First-principles data

crystal  system  theory  result
gas-phase reaction SiH3N(CH3)2 + CH3SH → SiH3SCH3 + HN(CH3)2  -  ωB97M-V//ωB97X-D3(BJ)  Eckart tunneling correction factor for the highest transition state at 100 °C 1.2; Eckart tunneling correction factor for the highest transition state at 200 °C 1.1; Eckart tunneling correction factor for the highest transition state at 300 °C 1.1; Eckart tunneling correction factor for the highest transition state at 400 °C 1.1
gas-phase reaction Pt(CH3)2(CO)2 + CH3OH → Pt(CH3O)(CH3)(CO)2 + CH4  -  ωB97M-V//ωB97X-D3(BJ)  Eckart tunneling correction factor for the highest transition state at 100 °C 5.7; Eckart tunneling correction factor for the highest transition state at 200 °C 2.6; Eckart tunneling correction factor for the highest transition state at 300 °C 1.8; Eckart tunneling correction factor for the highest transition state at 400 °C 1.5
gas-phase reaction WO2ClF + HF → WO2F2 + HCl  -  ωB97M-V//ωB97X-D3(BJ)  Eckart tunneling correction factor for the highest transition state at 100 °C 1.2; Eckart tunneling correction factor for the highest transition state at 200 °C 1.1; Eckart tunneling correction factor for the highest transition state at 300 °C 1.1; Eckart tunneling correction factor for the highest transition state at 400 °C 1.1
vapor-phase conversion of CoCl2 into Co(C2H5)Cl2I via CH3CH2I oxidative addition  -  ωB97M-V//ωB97X-D3(BJ)  Eckart tunnelling factor for the highest TS, 100 °C, quartet pathway 1; Eckart tunnelling factor for the highest TS, 200 °C, quartet pathway 1; Eckart tunnelling factor for the highest TS, 300 °C, quartet pathway 1; Eckart tunnelling factor for the highest TS, 400 °C, quartet pathway 1
gas-phase oxidative addition TaHCp2 + CH3OH → TaH2(CH3O)Cp2  -  ωB97M-V//ωB97X-D3(BJ)  κ_Eck at 100 °C for the highest TS along the path on the singlet PES 2; κ_Eck at 200 °C for the highest TS along the path on the singlet PES 1.6; κ_Eck at 300 °C for the highest TS along the path on the singlet PES 1.4; κ_Eck at 400 °C for the highest TS along the path on the singlet PES 1.3
vapor-phase conversion of W(CO)5 into WH(SH)(CO)5 via H2S oxidative addition  -  ωB97M-V//ωB97X-D3(BJ)  Eckart tunneling correction factor for the highest transition state at 100 °C 1; Eckart tunneling correction factor for the highest transition state at 200 °C 1; Eckart tunneling correction factor for the highest transition state at 300 °C 1; Eckart tunneling correction factor for the highest transition state at 400 °C 1
the gas-phase abstraction Ni(Me-amd)2 + CH3 → Ni(CH3NC(CH2)NCH3)(Me-amd) + CH4  Me-amd: N,N'-dimethylacetamidinate  ωB97M-V//ωB97X-D3(BJ)  Eckart tunneling correction factor for the highest transition state at 100 °C 9.6; Eckart tunneling correction factor for the highest transition state at 200 °C 3.7; Eckart tunneling correction factor for the highest transition state at 300 °C 2.4; Eckart tunneling correction factor for the highest transition state at 400 °C 1.9
gas-phase ligand exchange between BHCl2 and SiH4 to form BH2Cl and SiH3Cl  -  ωB97M-V//ωB97X-D3(BJ)  Eckart tunneling correction factor for the highest transition state at 100 °C 1.1; Eckart tunneling correction factor for the highest transition state at 200 °C 1; Eckart tunneling correction factor for the highest transition state at 300 °C 1; Eckart tunneling correction factor for the highest transition state at 400 °C 1
gas-phase reaction TaBr5 + PH3 → Ta(PH2)Br4 + HBr  -  ωB97M-V//ωB97X-D3(BJ)  Eckart tunneling correction factor for the highest transition state at 100 °C 1.1; Eckart tunneling correction factor for the highest transition state at 200 °C 1.1; Eckart tunneling correction factor for the highest transition state at 300 °C 1; Eckart tunneling correction factor for the highest transition state at 400 °C 1
SiH2I + SiCl3I abstraction channel of the gas-phase SiH2I2 + SiCl3 reaction  -  ωB97M-V//ωB97X-D3(BJ)  Eckart tunneling correction factor for the highest transition state at 100 °C 1; Eckart tunneling correction factor for the highest transition state at 200 °C 1; Eckart tunneling correction factor for the highest transition state at 300 °C 1; Eckart tunneling correction factor for the highest transition state at 400 °C 1
gas-phase protolysis Pt(CH3)3Cp + HBr → Pt(CH3)2CpBr + CH4  -  ωB97M-V//ωB97X-D3(BJ)  Eckart tunneling correction factor for the highest transition state at 100 °C 1.4; Eckart tunneling correction factor for the highest transition state at 200 °C 1.2; Eckart tunneling correction factor for the highest transition state at 300 °C 1.2; Eckart tunneling correction factor for the highest transition state at 400 °C 1.1
formation of [RhH(acac)F] from [Rh(acac)] and HF by gas-phase oxidative addition  acac: acetylacetonate  ωB97M-V//ωB97X-D3(BJ)  κ_Eck at 100 °C for the highest TS along the path on the singlet PES 1.8; κ_Eck at 200 °C for the highest TS along the path on the singlet PES 1.5; κ_Eck at 300 °C for the highest TS along the path on the singlet PES 1.3; κ_Eck at 400 °C for the highest TS along the path on the singlet PES 1.2
reaction CuI(g) + Si2Cl6(g) → Cu(SiCl3)(g) + SiCl3I(g)  -  ωB97M-V//ωB97X-D3(BJ)  Eckart tunneling correction factor for the highest transition state at 100 °C 1; Eckart tunneling correction factor for the highest transition state at 200 °C 1; Eckart tunneling correction factor for the highest transition state at 300 °C 1; Eckart tunneling correction factor for the highest transition state at 400 °C 1
gas-phase ligand exchange between Rh(CH2CHCH2)3 and GeH4 to form RhH(CH2CHCH2)2 and GeH3CH2CHCH2  -  ωB97M-V//ωB97X-D3(BJ)  Eckart tunneling correction factor for the highest transition state at 100 °C 1; Eckart tunneling correction factor for the highest transition state at 200 °C 1; Eckart tunneling correction factor for the highest transition state at 300 °C 1; Eckart tunneling correction factor for the highest transition state at 400 °C 1
the gas-phase ligand exchange Cu(P(CH3)3)(acac) + AlCl3 → Cu(P(CH3)3)Cl + Al(acac)Cl2  acac: acetylacetonate  ωB97M-V//ωB97X-D3(BJ)  Eckart tunneling correction factor for the highest transition state at 100 °C 1; Eckart tunneling correction factor for the highest transition state at 200 °C 1; Eckart tunneling correction factor for the highest transition state at 300 °C 1; Eckart tunneling correction factor for the highest transition state at 400 °C 1
gas-phase silylation Ti(N(CH3)2)2Cl2 + Si2H6 → Ti(N(CH3)2)(SiH3)Cl2 + SiH3N(CH3)2  -  ωB97M-V//ωB97X-D3(BJ)  Eckart tunneling correction factor for the highest transition state at 100 °C 1; Eckart tunneling correction factor for the highest transition state at 200 °C 1; Eckart tunneling correction factor for the highest transition state at 300 °C 1; Eckart tunneling correction factor for the highest transition state at 400 °C 1
the gas-phase protolysis Ga(CH3)2Cl + HCl → Ga(CH3)Cl2 + CH4  -  ωB97M-V//ωB97X-D3(BJ)  Eckart tunneling correction factor for the highest transition state at 100 °C 2.1; Eckart tunneling correction factor for the highest transition state at 200 °C 1.6; Eckart tunneling correction factor for the highest transition state at 300 °C 1.4; Eckart tunneling correction factor for the highest transition state at 400 °C 1.2
the gas-phase oxidative addition IrH(CO)3 + Si2H6 → IrH(SiH3)2(CO)3  -  ωB97M-V//ωB97X-D3(BJ)  Eckart tunneling correction factor for the highest transition state at 100 °C 1; Eckart tunneling correction factor for the highest transition state at 200 °C 1; Eckart tunneling correction factor for the highest transition state at 300 °C 1; Eckart tunneling correction factor for the highest transition state at 400 °C 1
the gas-phase ligand exchange Al(N(CH3)2)3 + Si2H6 → AlH(N(CH3)2)2 + CH3N(CH3)SiH2SiH3  -  ωB97M-V//ωB97X-D3(BJ)  Eckart tunneling correction factor for the highest transition state at 100 °C 1; Eckart tunneling correction factor for the highest transition state at 200 °C 1; Eckart tunneling correction factor for the highest transition state at 300 °C 1; Eckart tunneling correction factor for the highest transition state at 400 °C 1
gas-phase oxidative addition of HBr to the acetylacetonate complex Rh(C2H4)2(acac), yielding the bromine-bearing product RhH(C2H4)2(acac)Br  acac: acetylacetonate  ωB97M-V//ωB97X-D3(BJ)  Eckart tunneling correction factor for the highest transition state at 100 °C 1.2; Eckart tunneling correction factor for the highest transition state at 200 °C 1.1; Eckart tunneling correction factor for the highest transition state at 300 °C 1.1; Eckart tunneling correction factor for the highest transition state at 400 °C 1
insertion SiCl(CH3)3(g) + SiHCl(g) → CH3SiHClSiCl(CH3)CH3(g)  -  ωB97M-V//ωB97X-D3(BJ)  Eckart tunneling correction factor for the highest transition state at 100 °C 1.1; Eckart tunneling correction factor for the highest transition state at 200 °C 1; Eckart tunneling correction factor for the highest transition state at 300 °C 1; Eckart tunneling correction factor for the highest transition state at 400 °C 1
Ir(EtCp)(CO)2 + OH → Ir(cyclo[C(CHCH3)CHCHCHCH])(CO)2 + H2O in the gas phase  -  ωB97M-V//ωB97X-D3(BJ)  Eckart tunneling correction factor for the highest transition state at 100 °C 1; Eckart tunneling correction factor for the highest transition state at 200 °C 1; Eckart tunneling correction factor for the highest transition state at 300 °C 1; Eckart tunneling correction factor for the highest transition state at 400 °C 1
the gas-phase protolysis InCp + CH3OH → In(CH3O) + CpH  -  ωB97M-V//ωB97X-D3(BJ)  Eckart tunneling correction factor for the highest transition state at 100 °C 1; Eckart tunneling correction factor for the highest transition state at 200 °C 1; Eckart tunneling correction factor for the highest transition state at 300 °C 1; Eckart tunneling correction factor for the highest transition state at 400 °C 1
gas-phase abstraction Ti(N(CH3)2)2Cl2 + H → Ti(N(CH3)2)2Cl + HCl  -  ωB97M-V//ωB97X-D3(BJ)  Eckart tunneling correction factor for the highest transition state at 100 °C 91; Eckart tunneling correction factor for the highest transition state at 200 °C 13; Eckart tunneling correction factor for the highest transition state at 300 °C 5.4; Eckart tunneling correction factor for the highest transition state at 400 °C 3.3